Relaxed structures from a DFT study of these cases:
- C on O's site with added H near the interface of amorphous Al2O3 on amorphous InGaZnO4
- C on O's site near the interface of amorphous Al2O3 on amorphous InGaZnO4

They can include metastable forms and reference structures, such as a clean host or a free molecule. Learned potentials proposed many of the starting structures, and made any amorphous part.

A periodic cell (Al52CGa20HIn20O157Zn20, charge -1), relaxed in r2SCAN:
271
Lattice="11 0 0 0 11 0 0 0 25.6374" pbc="T T T"
O 7.589 9.479 0.233
O 0.285 9.916 0.249
Ga 8.289 3.74 0.323
In 2.57 3.942 0.495
O 5.718 7.179 0.649
Zn 6.912 0.24 0.658
Zn 3.576 0.525 0.688
Ga 5.698 5.293 1.082
O 8.974 5.315 1.088
In 3.587 7.509 1.075
O 1.397 7.71 1.121
In 9.423 9.088 1.082
O 5.866 3.219 1.174
In 10.955 6.135 1.164
O 3.842 5.384 1.3
O 3.094 2.198 1.624
O 9.071 2.644 1.61
O 3.36 9.778 1.567
Zn 10.972 2.88 1.653
O 0.405 0.962 1.758
Zn 1.489 9.631 1.841
O 0.931 4.454 2.164
O 5.762 0.277 2.274
O 9.675 7.514 2.531
O 8.833 10.552 2.539
Ga 5.812 2.086 2.565
O 6.41 5.538 2.858
Zn 8.465 5.782 2.96
Ga 10.408 0.284 3.14
O 4.347 7.687 3.074
Ga 2.869 2.007 3.421
Zn 8.864 2.819 3.529
O 0.434 9.697 3.49
In 4.331 9.868 3.452
O 1.107 6.691 3.679
O 7.171 2.012 3.808
O 4.618 2.658 3.883
Zn 5.017 4.677 3.992
Ga 1.347 4.842 3.957
Ga 10.781 7.939 3.962
O 2.934 0.327 4.101
O 9.355 4.51 4.238
In 7.487 10.909 4.245
O 1.631 2.964 4.33
Zn 2.934 7.084 4.275
In 6.095 7.324 4.274
O 6.1 9.394 4.411
O 10.089 1.43 4.533
O 3.214 5.143 4.539
O 7.977 6.878 4.996
Zn 1.652 10.158 5.009
O 3.014 8.814 5.101
Ga 5.725 2.383 5.513
O 6.203 4.184 5.512
Zn 0.111 2.87 5.639
O 8.82 10.079 5.649
O 10.703 8.077 5.753
O 0.835 4.851 5.856
O 6.663 0.907 6.004
In 8.299 4.958 5.957
O 5.062 6.778 6.047
In 2.776 4 6.35
O 4.127 2.289 6.546
Zn 0.317 6.479 6.724
In 8.737 8.202 6.667
O 0.888 10.708 6.7
In 9.832 0.494 6.752
In 3.946 8.272 6.91
Zn 2.743 0.875 7.059
O 9.707 2.61 7.059
O 1.48 2.486 7.154
Zn 5.647 5.375 7.339
O 4.199 10.378 7.258
O 9.44 6.218 7.356
O 1.806 7.593 7.553
In 6.434 10.795 7.717
O 7.421 4.42 7.781
O 7.009 8.748 7.756
Ga 0.843 9.193 7.806
O 3.985 4.482 7.977
O 8.446 0.396 8.376
O 10.14 8.886 8.443
In 8.039 2.554 8.538
Ga 4.378 2.688 8.519
O 6.04 1.874 8.634
In 0.221 3.068 8.769
Zn 8.503 5.537 9.007
O 4.198 8.302 9.007
O 3.318 1.129 9.061
O 5.901 6.099 9.196
O 1.949 9.752 9.233
Ga 3.91 10.201 9.157
O 10.899 1.076 9.375
Zn 2.259 7.536 9.534
O 9.425 3.845 9.634
In 6.309 8.135 9.657
O 5.718 10.394 9.775
Zn 1.613 0.539 9.96
O 1.651 3.871 10.005
Ga 9.983 7.936 10.06
O 8.322 7.091 10.17
O 4.476 3.377 10.33
Ga 4.657 5.253 10.258
In 9.352 0.207 10.422
O 0.471 6.942 10.369
Zn 5.996 1.274 10.57
O 7.92 1.721 10.662
O 3.134 6.301 10.707
H 2.831 9.734 11.021
Ga 2.852 2.988 11.197
O 9.774 9.375 11.272
O 2.092 1.366 11.615
In 1.22 5.339 11.593
In 9.113 3.087 11.693
C 3.409 9.335 11.846
O 5.381 5.822 11.895
Zn 7.377 6.416 11.93
Ga 4.202 7.523 11.915
O 6.103 8.234 11.895
O 5.157 1.377 12.286
O 10.95 3.672 12.272
O 8.118 4.728 12.442
O 10.03 1.057 12.512
O 2.781 4.157 12.58
Zn 4.748 10.522 12.588
Ga 0.849 1.286 12.949
Ga 9.775 8.934 13.085
O 8.33 7.787 13.305
Ga 2.155 9.217 13.273
Zn 4.239 5.088 13.407
O 3.499 7.046 13.54
O 0.502 8.276 13.469
O 0.559 5.631 13.636
Ga 5.881 2.223 13.701
O 7.749 2.296 13.737
Ga 6.66 8.46 13.719
O 1.364 10.805 13.934
O 6.18 10.216 14.022
Al 0.059 4.012 14.065
O 5.847 4.024 14.102
Al 7.763 4.17 14.071
O 0.858 2.448 14.333
O 9.485 10.027 14.542
In 9.276 1.15 14.735
Al 0.612 6.977 14.683
O 9.431 3.8 14.848
O 2.974 9.163 15.038
O 7.513 5.622 15.094
O 5.742 7.616 15.215
Al 3.642 7.469 15.303
O 5.302 1.507 15.353
O 4.116 5.682 15.548
Al 1.87 10.433 15.63
Al 6.156 10.968 15.624
O 1.956 6.756 15.748
O 10.183 7.269 15.659
O 3.039 3.38 15.83
Al 5.838 5.621 15.791
Al 9.791 9.028 15.993
Al 1.38 2.502 16.069
O 0.655 4.257 16.063
Al 2.456 5.042 16.115
Al 8.617 6.55 16.14
O 7.796 0.361 16.175
O 2.224 0.981 16.306
Al 4.575 2.777 16.429
O 8.17 8.325 16.385
O 0.406 9.694 16.403
O 10.513 1.875 16.494
Al 9.824 3.59 16.674
O 5.758 4.074 16.826
O 5.497 9.792 16.762
Al 6.468 8.232 16.894
O 8.949 5.157 17.23
O 8.091 2.821 17.25
O 3.958 7.697 17.302
O 6.691 6.399 17.357
Al 7.293 4.329 17.64
O 2.703 10.162 17.708
Al 7.891 1.158 17.754
Al 4.18 9.338 17.848
O 4.275 1.922 17.929
O 2.494 5.21 17.886
Al 2.611 1.049 18.144
O 1.528 2.581 18.062
Al 0.957 9.584 18.103
Al 2.732 6.886 18.324
O 10.323 3.524 18.515
O 6.479 0.544 18.641
Al 10.871 1.794 18.633
O 1.364 7.946 18.567
O 10.2 9.107 18.646
Al 1.141 4.303 18.67
O 6.698 8.518 18.694
O 0.856 0.217 18.846
O 9.304 0.818 18.757
O 0.114 5.754 18.941
Al 7.192 6.816 19.134
Al 9.449 5.059 19.226
O 8.929 6.851 19.339
Al 10.69 7.451 19.302
O 7.471 4.742 19.35
Al 5.106 1.522 19.47
O 4.535 9.367 19.64
Al 9.469 10.324 19.683
Al 6.368 9.983 19.782
O 3.319 0.899 19.899
O 3.454 6.75 19.945
O 5.946 6.401 20.34
O 1.882 4.238 20.362
O 0.434 1.933 20.456
O 5.982 2.811 20.45
O 7.974 10.175 20.513
Al 0.959 0.219 20.731
Al 4.835 7.774 20.734
Al 6.158 4.636 20.78
O 5.561 0.365 20.878
O 2.043 9.767 20.86
Al 3.737 10.48 20.948
O 9.763 4.715 20.958
O 0.092 7.49 21.034
Al 2.949 5.482 21.055
O 10.418 10.419 21.121
Al 1.298 2.998 21.492
O 6.189 8.78 21.465
O 4.38 4.585 21.632
Al 6.594 1.667 21.812
Al 0.053 5.785 21.822
Al 1.655 8.181 21.784
O 3.608 8.253 22.009
Al 7.584 9.613 22.139
O 1.826 6.285 22.158
O 8.263 2.341 22.251
O 7.186 4.862 22.302
Al 8.866 4.194 22.398
O 1.004 0.49 22.55
O 2.699 2.464 22.511
O 0.437 3.979 22.648
O 3.861 10.932 22.759
Al 4.147 3.385 22.916
Al 10.604 10.258 22.894
O 6.983 0.104 23.004
O 9.053 9.081 23
O 5.615 2.415 23.12
O 9.789 5.941 23.108
Al 2.475 0.865 23.324
O 0.765 8.873 23.288
O 5.026 6.439 23.599
Al 4.15 7.91 23.632
Al 6.58 5.761 23.713
Al 5.347 10.826 23.73
Al 9.282 7.467 23.772
Al 8.704 1.723 23.873
O 9.997 0.534 24.202
O 9.309 3.538 24.207
O 7.582 7.166 24.195
Al 0.093 3.936 24.34
O 5.369 9.124 24.254
O 4.064 3.487 24.684
O 2.833 8.047 24.76
O 2.155 0.539 24.983
Al 5.715 2.652 25.016
Al 1.049 8.397 25.019
O 6.694 4.602 25.092
O 5.189 0.82 25.2
O 7.498 1.947 25.176
O 0.998 5.152 25.209
O 10.267 7.672 25.238
Al 6.57 8.224 25.207
O 0.579 2.578 25.354
Al 0.45 0.746 25.524

A periodic cell (Al52CGa20HIn20O157Zn20, charge -1), relaxed in r2SCAN:
271
Lattice="11 0 0 0 11 0 0 0 25.6374" pbc="T T T"
O 7.58 9.471 0.22
O 0.294 9.91 0.235
Ga 8.297 3.756 0.317
In 2.565 3.941 0.481
Zn 6.956 0.248 0.674
Zn 3.566 0.533 0.686
O 5.705 7.176 0.662
Ga 5.689 5.288 1.081
O 8.948 5.336 1.105
In 3.568 7.493 1.089
O 1.384 7.708 1.138
In 9.42 9.082 1.056
O 5.846 3.217 1.173
In 10.936 6.136 1.185
O 3.833 5.371 1.299
O 3.08 2.205 1.625
O 9.091 2.663 1.597
Zn 10.994 2.885 1.647
O 3.357 9.784 1.562
O 0.408 0.963 1.736
Zn 1.48 9.634 1.846
O 0.922 4.472 2.189
O 5.819 0.278 2.325
O 8.804 10.596 2.444
O 9.66 7.538 2.543
Ga 5.815 2.106 2.577
O 6.377 5.532 2.864
Zn 8.438 5.816 2.982
Ga 10.377 0.283 3.09
O 4.27 7.668 3.098
Ga 2.844 2.02 3.421
Zn 8.864 2.862 3.505
O 0.416 9.718 3.499
In 4.281 9.851 3.462
O 1.071 6.713 3.738
O 7.182 2.055 3.812
O 4.596 2.655 3.886
Zn 4.977 4.669 3.985
Ga 1.334 4.861 3.986
Ga 10.751 7.977 3.986
O 2.901 0.331 4.065
In 7.379 10.9 4.124
O 9.353 4.538 4.249
O 1.625 2.982 4.35
In 6.019 7.291 4.293
Zn 2.888 7.107 4.353
O 6.04 9.354 4.408
O 10.104 1.455 4.474
O 3.195 5.159 4.577
O 7.92 6.852 4.978
Zn 1.635 10.228 5.043
O 2.984 8.858 5.147
O 8.774 10.035 5.442
Ga 5.68 2.392 5.526
O 6.164 4.193 5.515
Zn 0.129 2.905 5.665
O 10.632 8.09 5.785
O 6.52 0.834 5.918
O 0.834 4.866 5.902
In 8.275 4.942 5.965
O 5.014 6.818 6.105
In 2.775 4.004 6.399
In 9.745 0.528 6.477
O 4.12 2.299 6.604
In 8.641 8.214 6.586
Zn 0.253 6.487 6.744
O 0.767 10.722 6.688
O 9.682 2.626 6.995
In 3.897 8.333 6.969
O 1.471 2.475 7.186
Zn 2.748 0.889 7.262
Zn 5.63 5.403 7.364
O 9.369 6.261 7.384
O 4.094 10.391 7.481
O 1.719 7.634 7.571
O 6.982 8.759 7.733
In 6.279 10.794 7.681
O 7.389 4.396 7.774
Ga 0.765 9.245 7.831
O 3.993 4.507 8.013
O 8.395 0.387 8.108
In 8.057 2.524 8.501
Ga 4.415 2.723 8.578
O 10.061 9.004 8.581
O 6.061 1.855 8.652
In 0.212 3.053 8.798
Zn 8.45 5.504 9.028
O 4.201 8.223 9.042
O 3.327 1.243 9.218
O 1.865 9.774 9.244
O 5.974 6.083 9.258
O 10.885 1.117 9.502
Zn 2.239 7.509 9.505
Ga 3.872 10.069 9.536
O 9.387 3.795 9.624
In 6.341 8.133 9.663
O 5.81 10.333 9.769
In 9.325 10.883 9.944
Zn 1.607 0.549 10.036
O 1.703 3.862 9.971
Ga 9.991 7.879 10.116
O 8.319 7.066 10.225
Ga 4.709 5.287 10.329
O 0.481 6.89 10.348
O 4.571 3.436 10.375
Zn 6.111 1.181 10.562
O 8.059 1.466 10.581
O 3.16 6.32 10.722
Ga 2.913 2.95 11.144
O 9.797 9.36 11.28
H 2.337 9.715 11.285
In 1.276 5.308 11.558
C 3.361 9.467 11.596
O 2.101 1.397 11.681
In 9.149 2.848 11.69
Ga 4.155 7.593 11.867
O 5.93 8.453 11.923
O 5.405 5.952 11.986
Zn 7.472 6.31 11.972
O 5.23 1.33 12.245
O 10.919 3.725 12.155
O 8.126 4.566 12.384
O 2.858 4.168 12.512
Zn 4.788 10.476 12.519
O 10.118 1.14 12.799
Ga 0.947 1.294 13.083
Ga 9.812 8.924 13.083
O 8.299 7.774 13.216
Ga 2.345 9.156 13.341
Zn 4.329 4.962 13.392
O 0.575 8.287 13.421
O 3.323 7.372 13.505
Ga 5.931 2.134 13.695
O 0.678 5.582 13.657
Ga 6.648 8.47 13.691
O 7.789 2.245 13.792
Al 0.013 3.999 13.897
O 5.883 3.935 14.04
O 6.176 10.223 14.034
O 1.501 10.778 13.962
Al 7.781 4.113 14.052
O 0.999 2.617 14.345
Al 0.685 6.981 14.632
O 9.492 9.943 14.565
In 9.301 1.075 14.784
O 9.491 3.892 14.834
O 7.499 5.611 15.041
O 3.11 9.248 15.137
O 5.757 7.633 15.21
Al 3.678 7.523 15.318
O 5.314 1.491 15.367
O 4.14 5.712 15.354
O 10.227 7.236 15.579
Al 6.166 10.955 15.642
Al 1.934 10.451 15.683
Al 5.848 5.682 15.796
O 1.995 6.791 15.752
O 3.069 3.42 15.858
Al 9.842 8.976 16.013
Al 1.397 2.546 16.107
Al 2.492 5.078 16.117
Al 8.67 6.502 16.057
O 7.812 0.314 16.201
O 2.241 1.019 16.325
O 10.529 1.889 16.428
Al 4.594 2.777 16.428
O 0.704 4.28 16.383
O 8.222 8.254 16.385
O 0.451 9.678 16.404
Al 9.85 3.595 16.671
O 5.751 4.109 16.783
O 5.537 9.778 16.787
Al 6.523 8.233 16.909
O 8.078 2.808 17.213
O 8.932 5.151 17.204
O 3.985 7.69 17.299
O 6.656 6.403 17.357
Al 7.291 4.321 17.618
O 2.724 10.177 17.715
Al 7.906 1.154 17.759
Al 4.2 9.337 17.844
O 4.298 1.937 17.939
O 2.6 5.24 17.888
O 1.532 2.554 18.116
Al 0.975 9.585 18.116
Al 2.631 1.062 18.165
Al 2.765 6.906 18.345
O 10.281 3.495 18.528
Al 1.129 4.337 18.496
O 6.495 0.544 18.649
O 1.387 7.95 18.576
O 10.202 9.093 18.62
Al 10.888 1.803 18.71
O 6.747 8.518 18.703
O 9.324 0.813 18.756
O 0.86 0.204 18.873
O 0.098 5.76 18.856
Al 7.202 6.801 19.131
Al 9.455 5.045 19.221
O 7.465 4.733 19.331
Al 10.694 7.436 19.286
O 8.934 6.834 19.356
Al 5.124 1.516 19.477
O 4.559 9.358 19.637
Al 9.484 10.311 19.676
Al 6.389 9.979 19.786
O 3.344 0.891 19.904
O 3.468 6.774 19.966
O 1.842 4.278 20.306
O 5.956 6.397 20.342
O 0.428 1.91 20.502
O 5.994 2.804 20.458
O 7.992 10.184 20.522
Al 0.968 0.196 20.754
Al 6.159 4.63 20.773
Al 4.853 7.772 20.752
O 5.577 0.355 20.885
O 2.064 9.756 20.863
O 9.778 4.709 20.952
Al 2.942 5.474 21.028
O 0.118 7.463 21.012
Al 3.758 10.47 20.957
O 10.431 10.381 21.12
Al 1.308 3.037 21.451
O 6.209 8.777 21.47
O 4.374 4.574 21.612
Al 6.6 1.66 21.821
Al 0.074 5.775 21.82
Al 1.673 8.166 21.78
O 3.627 8.268 22.021
Al 7.594 9.617 22.145
O 1.849 6.282 22.164
O 8.268 2.34 22.254
O 7.189 4.857 22.297
Al 8.87 4.196 22.39
O 2.693 2.463 22.482
O 1.01 0.444 22.57
O 0.462 3.993 22.644
O 3.874 10.943 22.767
Al 4.145 3.378 22.902
Al 10.611 10.233 22.899
O 6.989 0.101 23.019
O 9.057 9.073 23.008
O 5.615 2.41 23.124
O 9.795 5.937 23.1
Al 2.479 0.871 23.315
O 0.763 8.837 23.285
O 5.026 6.429 23.601
Al 4.146 7.899 23.643
Al 6.58 5.752 23.709
Al 5.352 10.82 23.749
Al 9.28 7.456 23.772
Al 8.709 1.724 23.876
O 9.998 0.531 24.203
O 9.316 3.544 24.203
O 7.581 7.155 24.2
Al 0.099 3.945 24.332
O 5.361 9.115 24.261
O 4.055 3.477 24.672
O 2.828 8.026 24.772
O 2.163 0.552 24.978
Al 5.713 2.647 25.017
Al 1.048 8.38 25.021
O 6.691 4.597 25.092
O 5.202 0.813 25.225
O 7.505 1.953 25.18
O 0.985 5.159 25.224
O 10.262 7.66 25.241
Al 6.561 8.213 25.211
O 0.59 2.584 25.343
Al 0.453 0.746 25.507

A periodic cell (Al52CGa20HIn20O157Zn20, charge -1), relaxed in r2SCAN:
271
Lattice="11 0 0 0 11 0 0 0 25.6374" pbc="T T T"
O 7.595 9.471 0.228
O 0.308 9.914 0.246
Ga 8.305 3.759 0.324
In 2.575 3.947 0.476
Zn 6.961 0.249 0.662
Zn 3.577 0.532 0.68
O 5.714 7.18 0.675
Ga 5.702 5.29 1.09
O 8.949 5.341 1.12
In 3.573 7.489 1.105
O 1.389 7.708 1.142
In 9.433 9.081 1.074
O 5.873 3.215 1.18
In 10.937 6.14 1.175
O 3.846 5.368 1.307
O 3.095 2.21 1.607
O 9.104 2.663 1.597
O 3.378 9.779 1.553
O 0.426 0.971 1.744
Zn 0.009 2.893 1.655
Zn 1.502 9.633 1.854
O 0.928 4.493 2.185
O 5.838 0.281 2.313
O 8.837 10.59 2.464
Ga 5.84 2.101 2.584
O 9.692 7.537 2.565
O 6.385 5.527 2.876
Zn 8.454 5.818 3.006
Ga 10.411 0.279 3.104
O 4.264 7.67 3.118
Ga 2.855 2.021 3.402
In 4.323 9.854 3.446
Zn 8.87 2.846 3.503
O 0.458 9.722 3.521
O 7.193 2.038 3.843
O 1.127 6.738 3.767
O 4.606 2.65 3.878
O 2.928 0.325 4.027
Zn 4.987 4.657 3.99
Ga 1.373 4.878 3.973
Ga 10.793 7.984 4.003
In 7.413 10.89 4.144
O 1.639 2.99 4.321
O 9.357 4.515 4.258
In 6.02 7.277 4.311
O 6.094 9.328 4.346
Zn 2.926 7.128 4.43
O 10.121 1.45 4.485
O 3.218 5.163 4.596
O 7.924 6.824 4.99
Zn 1.69 10.258 5.058
O 3.05 8.897 5.209
Ga 5.661 2.364 5.525
O 6.164 4.166 5.526
O 8.811 10.04 5.462
Zn 0.102 2.927 5.622
O 10.655 8.079 5.809
O 6.411 0.754 5.898
O 0.831 4.858 5.873
In 8.278 4.904 5.976
O 5.007 6.848 6.133
In 2.758 3.994 6.401
In 9.792 0.525 6.51
O 4.106 2.289 6.615
In 8.652 8.202 6.581
O 0.799 10.691 6.707
Zn 0.258 6.452 6.753
O 9.654 2.63 6.983
In 3.878 8.342 7.05
O 1.427 2.467 7.131
Zn 2.694 0.914 7.381
Zn 5.639 5.416 7.353
O 9.373 6.231 7.384
O 1.74 7.574 7.583
O 6.958 8.734 7.685
O 4.022 10.416 7.719
In 6.251 10.774 7.71
O 7.375 4.378 7.788
Ga 0.745 9.177 7.802
O 3.998 4.54 7.99
O 8.37 0.372 8.085
In 8.044 2.503 8.501
Ga 4.448 2.76 8.538
O 10.028 8.954 8.553
O 6.044 1.805 8.656
In 0.208 3.003 8.785
Zn 8.476 5.469 9.028
O 4.242 8.156 9.11
O 3.159 1.547 9.284
O 6.012 6.063 9.281
O 1.794 9.614 9.287
O 10.907 1.016 9.363
O 9.385 3.758 9.63
Zn 2.202 7.534 9.576
In 6.399 8.101 9.628
Ga 3.891 9.913 9.713
O 5.898 10.254 9.817
O 1.642 3.994 9.878
In 9.308 10.872 9.915
Zn 1.57 0.348 10.087
Ga 10.001 7.875 10.117
O 8.336 7.04 10.232
O 4.622 3.446 10.337
Ga 4.729 5.266 10.314
O 0.477 6.88 10.391
Zn 6.119 1.151 10.566
O 8.069 1.459 10.568
O 3.238 6.399 10.79
Ga 2.857 2.908 10.884
O 9.765 9.36 11.266
O 1.857 1.518 11.567
In 1.278 5.288 11.567
In 9.139 2.841 11.699
C 3.367 9.952 11.658
H 3.025 10.986 11.777
O 5.46 5.769 12.046
Zn 7.537 6.27 11.97
O 5.923 8.338 12.009
Ga 4.356 7.305 12.051
O 10.863 3.792 12.185
O 5.338 1.274 12.275
O 2.864 4.08 12.36
O 8.088 4.517 12.411
Zn 5.031 10.351 12.613
O 10.073 1.149 12.802
Ga 0.896 1.342 13.07
Ga 9.827 8.931 13.07
O 8.351 7.724 13.214
Ga 2.306 9.217 13.151
Zn 4.292 4.678 13.399
O 0.571 8.288 13.376
O 3.261 7.458 13.454
Ga 5.989 2.07 13.73
O 0.79 5.574 13.694
Ga 6.74 8.404 13.783
O 7.829 2.242 13.881
Al 0.009 4.041 13.922
O 1.442 10.806 13.909
O 5.878 3.859 14.109
Al 7.775 4.097 14.092
O 6.351 10.181 14.091
O 0.979 2.643 14.346
Al 0.715 7.015 14.612
O 9.485 9.917 14.569
In 9.325 1.038 14.808
O 9.494 3.984 14.863
O 7.462 5.613 15.046
O 3.104 9.288 15.057
O 5.743 7.621 15.222
O 4.115 5.724 15.272
Al 3.649 7.568 15.286
O 5.345 1.443 15.397
O 10.246 7.235 15.558
Al 1.918 10.463 15.599
Al 6.228 10.933 15.693
O 3.08 3.423 15.829
Al 5.806 5.689 15.803
O 2.002 6.829 15.76
Al 8.699 6.475 16.012
Al 9.844 8.964 16.029
Al 1.397 2.552 16.102
Al 2.491 5.093 16.089
O 7.866 0.295 16.256
O 2.225 1.012 16.302
O 10.52 1.909 16.42
Al 4.602 2.766 16.415
O 0.717 4.291 16.388
O 8.212 8.214 16.356
O 0.462 9.682 16.374
Al 9.842 3.61 16.681
O 5.724 4.12 16.793
O 5.56 9.756 16.799
Al 6.526 8.204 16.935
O 8.063 2.836 17.221
O 8.927 5.172 17.212
O 3.984 7.703 17.277
O 6.618 6.387 17.385
Al 7.271 4.358 17.622
O 2.74 10.189 17.723
Al 7.919 1.184 17.786
Al 4.207 9.342 17.844
O 4.295 1.935 17.929
O 2.615 5.25 17.863
Al 2.635 1.056 18.149
O 1.538 2.555 18.102
Al 0.992 9.599 18.084
Al 2.767 6.916 18.328
O 10.288 3.505 18.526
Al 1.142 4.348 18.477
O 6.499 0.556 18.647
O 1.39 7.965 18.564
O 10.197 9.102 18.576
Al 10.901 1.816 18.723
O 6.77 8.514 18.714
O 9.335 0.84 18.778
O 0.109 5.77 18.846
O 0.861 0.206 18.865
Al 9.465 5.057 19.221
Al 7.212 6.797 19.152
O 7.47 4.749 19.34
Al 10.703 7.449 19.276
O 8.946 6.843 19.367
Al 5.124 1.526 19.473
O 4.573 9.362 19.634
Al 9.498 10.316 19.665
Al 6.4 9.983 19.787
O 3.345 0.902 19.901
O 3.474 6.782 19.95
O 1.856 4.281 20.291
O 5.961 6.404 20.361
O 0.447 1.913 20.5
O 5.999 2.811 20.455
O 8.006 10.193 20.517
Al 0.986 0.195 20.747
Al 6.163 4.635 20.782
Al 4.858 7.78 20.752
O 5.582 0.363 20.88
O 2.085 9.759 20.863
O 9.788 4.716 20.95
Al 2.95 5.482 21.015
O 0.131 7.475 21.002
Al 3.772 10.484 20.951
O 10.451 10.371 21.107
Al 1.323 3.046 21.445
O 6.216 8.79 21.468
O 4.379 4.581 21.611
Al 6.608 1.667 21.82
Al 0.08 5.786 21.815
Al 1.686 8.17 21.779
O 3.636 8.255 22.027
Al 7.606 9.625 22.14
O 1.855 6.283 22.153
O 8.279 2.344 22.253
O 7.199 4.861 22.302
Al 8.882 4.202 22.389
O 2.703 2.469 22.483
O 1.021 0.445 22.562
O 0.47 3.996 22.639
O 3.884 10.945 22.763
Al 4.154 3.386 22.904
Al 10.624 10.235 22.892
O 6.995 0.105 23.013
O 9.068 9.079 23.004
O 5.627 2.422 23.122
O 9.804 5.948 23.095
Al 2.487 0.873 23.311
O 0.774 8.839 23.287
O 5.035 6.425 23.615
Al 6.592 5.754 23.716
Al 4.155 7.894 23.652
Al 5.361 10.817 23.745
Al 9.288 7.465 23.773
Al 8.724 1.731 23.876
O 10.012 0.534 24.2
O 9.327 3.551 24.204
O 7.59 7.159 24.206
Al 0.111 3.944 24.329
O 5.371 9.114 24.264
O 4.069 3.483 24.674
O 2.837 8.023 24.779
O 2.171 0.553 24.973
Al 5.726 2.651 25.017
Al 1.059 8.385 25.026
O 6.702 4.599 25.098
O 5.212 0.816 25.217
O 7.517 1.955 25.177
O 0.993 5.162 25.218
O 10.269 7.667 25.244
Al 6.57 8.214 25.221
O 0.598 2.587 25.346
Al 0.465 0.748 25.513
